Calculated properties

- indium gallium oxide (amorphous, 2 In per 1 Ga), In atom (with a share of the trapped electrons; neighbours O at 2.16, 2.17, 2.20 and 2.64 Å; nearest metal In at 2.83 Å; 4.54 Å from the defect) at interstitial H (charge -1; as a hydroxyl; nearest metals Ga at 2.5 Å, In at 2.6 Å, In at 2.7 Å, Ga at 2.8 Å and In at 3.5 Å): HSE06 ΔSCF on r2SCAN geometries (remark: not checked against measurements; a learned potential made the glass; it may ionize in a larger cell; metals trap two of the electrons, and in HSE06 such forms are almost never as stable as charge +1; without the cell's charged background, about 0.2 eV higher per unit of positive charge) core-level In 3d binding-energy shift (relative to its element's mean in the defect-free film) -0.62 eV